Computed values

WHfCN (P4/mmm) (on the lattice of TiHfCN) was studied in MS2, where its density of states within about 0.2 eV of the Fermi level equals 0.492 states/eV per atom and its mean Fermi velocity equals 6.467 10⁵ m/s. Ga5P2As3 (#8) (+1.5% uniaxial strain along [100]) was studied in PET-MAD-S 1.6+D3(BJ) (machine-learned potential), where its volume equals 21.6 Å³/atom.